## zinc-blende ZnS (F-43m), -2% biaxial strain in the (001) plane
DFT-PBEsol results
computed electronic band gap: 2.10 eV
expt.: unstrained ZnS (sphalerite, F-43m): band gap 3.6 eV